α-cristobalite SiO2(101) with 4.9 single silanols per nm², reaction O-ZnMe* + H → O-Zn(CH2)* + H2 (hydrogen abstraction by a radical; following O-H* + ZnMe2 → O-ZnMe* + CH4; the grafted Zn is bonded to one O of the surface), 1.63 nm² cell
functional: transition-state theory on ωB97M-V//r²SCAN+rVV10 with a CCSD(T) cluster correction
remark: not checked against measurements
log₁₀ of the rate of crossing the barrier from the gas, per free site, in s⁻¹, at p = 1 Torr and T = 100 °C: 0.2
log₁₀ of the rate of crossing the barrier from the gas, per free site, in s⁻¹, at p = 1 Torr and T = 200 °C: 1.1
log₁₀ of the rate of crossing the barrier from the gas, per free site, in s⁻¹, at p = 1 Torr and T = 300 °C: 1.7
log₁₀ of the rate of crossing the barrier from the gas, per free site, in s⁻¹, at p = 1 Torr and T = 400 °C: 2.2

H-terminated Si(110) (one H per surface Si atom), etch step (*Si)(*SiH)2Si(CH3) + H2O(g) → (*Si)(*SiH)Si(CH3)(OH) + *SiH2 (H2O breaking the Si-Si chain bond), supercell cross-section 1.25 nm²
functional: transition-state theory on r²SCAN+rVV10
remark: this method missed its lab check on barriers
base-10 logarithm of the reaction rate in s⁻¹ per unoccupied site, starting from the gaseous reactant at 1 Torr and 25 °C: -35.7
base-10 logarithm of the reaction rate in s⁻¹ per unoccupied site, starting from the gaseous reactant at 1 Torr and 250 °C: -19.6
base-10 logarithm of the reaction rate in s⁻¹ per unoccupied site, starting from the gaseous reactant at 1 Torr and 600 °C: -10.8
log10 of the rate constant in s⁻¹ for reaction from the adsorbed state at 25 °C: -29.9
log10 of the rate constant in s⁻¹ for reaction from the adsorbed state at 250 °C: -13.0

H-terminated Ge(111) (one H per surface Ge atom), etch step (*Ge)GeH(OH)2 + HF(g) → *GeH + GeHF(OH)2(g) (HF breaking the last Ge-Ge back bond), supercell cross-section 1.25 nm²
functional: transition-state theory on HSE06-D3(BJ)//r²SCAN+rVV10
remark: r2SCAN+rVV10 missed its lab check on barriers
base-10 logarithm of the reaction rate in s⁻¹ per unoccupied site, starting from the gaseous reactant at 1 Torr and 25 °C: -22.1
base-10 logarithm of the reaction rate in s⁻¹ per unoccupied site, starting from the gaseous reactant at 1 Torr and 250 °C: -11.5
base-10 logarithm of the reaction rate in s⁻¹ per unoccupied site, starting from the gaseous reactant at 1 Torr and 600 °C: -5.8
log10 of the rate constant in s⁻¹ for reaction from the adsorbed state at 25 °C: -19.3
log10 of the rate constant in s⁻¹ for reaction from the adsorbed state at 250 °C: -5.5
log10 of the rate constant in s⁻¹ for reaction from the adsorbed state at 600 °C: 1.9

β-Si3N4(0001) substrate with reactive-site densities of 6.0 NH2/nm² and 6.0 NH/nm², reaction N-Zr(NMe2)3* + NH3 → N-Zr(NH2)(NMe2)2* + HNMe2 (co-reactant's ligand exchange; following N-H* + Zr(NMe2)4 → N-Zr(NMe2)3* + HNMe2; the grafted Zr is bonded to one NH and one NH2 of the surface), periodic surface cell, 1.50 nm²
functional: transition-state theory on HSE06-D3(BJ)//r²SCAN+rVV10
remark: r2SCAN+rVV10 missed its lab check on barriers
log₁₀ of the rate of crossing the barrier from the gas, per free site, in s⁻¹, at p = 1 Torr and T = 100 °C: -2.7
log₁₀ of the rate of crossing the barrier from the gas, per free site, in s⁻¹, at p = 1 Torr and T = 200 °C: -1.9
log₁₀ of the rate of crossing the barrier from the gas, per free site, in s⁻¹, at p = 1 Torr and T = 300 °C: -1.3
log₁₀ of the rate of crossing the barrier from the gas, per free site, in s⁻¹, at p = 1 Torr and T = 400 °C: -0.9
log10 of the rate constant in s⁻¹ from the adsorbed state at 100 °C: -0.4
log10 of the rate constant in s⁻¹ from the adsorbed state at 200 °C: 2.2